RPBE at r²SCAN's lattice predicts that interstitial H next to interstitial H in zinc-blende GaSb (F-43m) (charge 0, C1 but nearly Cs symmetry) has a H–H bond length at the defect (64-site supercell, single k-point) of 0.759 angstrom.
RPBE at r²SCAN's lattice predicts that a H_i-H_i pair in AlAs (Q = 0, nearly D2d site symmetry) has a H–H bond length at the defect (64-site supercell, single k-point) of 0.768 angstrom.